[r2SCAN+rVV10] CsCl-type CuSc, (2 2 1)-oriented surface: vacuum work function = 3.35 eV
[r2SCAN+rVV10] CaPb3Te4 (space group R-3m): modulus of rigidity (G) = 26 GPa, Young's modulus (Y) = 65 GPa
[DFT-r2SCAN] nickel beryllium phosphide NiBeP (space group #216), (1 1 1)-oriented surface, spin polarization neglected: surface energy γ = 1.24 J/m2
[r2SCAN+rVV10] PtBi24Sb7Se48 (space group #8): formation energy = -0.36 eV/atom
[DFT-HSE06] Sn16FeCu12Ca3O48 (space group #8): formation energy = -1.47 eV/atom
[r2SCAN, against HSE06's band edges] GeSe2 (space group Fdd2), interstitial H (remark: relaxed again to a volume 10% larger than its try's): donor transition level below the conduction band minimum = 1.04 eV, depth of the defect's deepest level from the nearer band edge = 1.04 eV, ΔE_form(H_i, q = +1) at the VBM = 0.06 eV
[DFT-HSE06] spinel magnesium orthogermanate: calculated VBM–CBM gap = 5.22 eV [measured: Mg2GeO4 (spinel, Fd-3m): optical gap 5.1 eV (film, spectroscopic ellipsometry)]
[DFT-r2SCAN] ScSbO3 (space group #59): magnetization M = 0.00 μB/atom